With hybrid DFT (HSE06), we obtain for a native Si interstitial (Si_i) in diamond cubic silicon (charge +1, spin 1/2, about C3v symmetry, nucleus: Si with 4 Si at 2.35 to 2.37 Å, 4.49 Å from the atom with the most spin, mean of 3 alike) (remark: this charge is never the stable one; the isotropic part lacks core polarization) a smallest-magnitude principal value of the ²⁹Si hyperfine tensor of -57.4 MHz, a ²⁹Si hyperfine parameter A_2 (principal values ordered by magnitude) of -57.6 MHz and a largest-magnitude principal value of the ²⁹Si hyperfine tensor of -64.8 MHz.
Calculations on a vacant Si site (Va_Si) in zincblende SiGe (an ordered alloy, charge -3, spin 1/2, about C2v symmetry, nucleus: Si with 4 Ge at 2.40 Å, 6.23 Å from the atom with the most spin, mean of 4 alike) with hybrid DFT (HSE06) (remark: the isotropic part lacks core polarization) yield a smallest-magnitude principal value of the ²⁹Si hyperfine tensor of -5.63 MHz, a ²⁹Si hyperfine parameter A_2 (principal values ordered by magnitude) of -5.93 MHz and a largest-magnitude principal value of the ²⁹Si hyperfine tensor of -8.72 MHz.
With hybrid DFT (HSE06), we obtain for vanadium incorporated on the Si sublattice in alpha-quartz silicon dioxide [P3221] (charge -1, spin 1, about C2 symmetry, nucleus: Si with 4 O at 1.61 to 1.62 Å, 4.39 Å from the atom with the most spin, mean of 2 alike) (remark: the isotropic part lacks core polarization) a smallest-magnitude principal value of the ²⁹Si hyperfine tensor of 0.00 MHz, a ²⁹Si hyperfine parameter A_2 (principal values ordered by magnitude) of 0.03 MHz and a largest-magnitude principal value of the ²⁹Si hyperfine tensor of -0.54 MHz.
Calculations on Fe incorporated on the Si sublattice (Fe_Si) in 4H-silicon carbide [P63mc] (4H polytype, charge 0, spin 2, on the hexagonal site of Si, about Cs symmetry, nucleus: Si with 4 C at 1.86 to 1.89 Å, 3.09 Å from the atom with the most spin, the lower in isotropic coupling's size of 2 such) with hybrid DFT (HSE06) (remark: the isotropic part lacks core polarization) yield a smallest-magnitude principal value of the ²⁹Si hyperfine tensor of -2.37 MHz, a ²⁹Si hyperfine parameter A_2 (principal values ordered by magnitude) of -2.90 MHz and a largest-magnitude principal value of the ²⁹Si hyperfine tensor of -5.26 MHz.
With hybrid DFT (HSE06), we obtain for Sb incorporated on the N sublattice (Sb_N) in beta-silicon nitride [P63/m] (charge -1, spin 1/2, on the N site with 3 Si at a mean 1.74 Å, about Cs symmetry, nucleus: Si with 4 N at 1.73 to 1.74 Å, 4.59 Å from the atom with the most spin) (remark: this charge is never the stable one; the isotropic part lacks core polarization) a smallest-magnitude principal value of the ²⁹Si hyperfine tensor of -52.7 MHz, a ²⁹Si hyperfine parameter A_2 (principal values ordered by magnitude) of -53.0 MHz and a largest-magnitude principal value of the ²⁹Si hyperfine tensor of -63.0 MHz.
With hybrid DFT (HSE06), we obtain for a vacancy–H defect pair (Va_N–H_i) in sinoite (disilicon dinitride oxide) (charge +1, spin 1/2, about C1 symmetry, nucleus: Si with 1 H at 1.55 Å, 1 O at 1.59 Å and 2 N at 1.69 to 1.71 Å, 3.52 Å from the atom with the most spin, mean of 2 alike) (remark: this charge is never the stable one; the isotropic part lacks core polarization) a smallest-magnitude principal value of the ²⁹Si hyperfine tensor of -172 MHz, a ²⁹Si hyperfine parameter A_2 (principal values ordered by magnitude) of -173 MHz and a largest-magnitude principal value of the ²⁹Si hyperfine tensor of -227 MHz.
With hybrid DFT (HSE06), we obtain for a vacancy of O next to a vacancy of Si in HfSiO4 [I41/amd] (charge -1, spin 1/2, about C1 symmetry, nucleus: Si with 4 O at 1.62 to 1.63 Å, 3.74 Å from the atom with the most spin) (remark: this charge is never the stable one; the isotropic part lacks core polarization) a smallest-magnitude principal value of the ²⁹Si hyperfine tensor of -22.5 MHz, a ²⁹Si hyperfine parameter A_2 (principal values ordered by magnitude) of -22.7 MHz and a largest-magnitude principal value of the ²⁹Si hyperfine tensor of -31.0 MHz.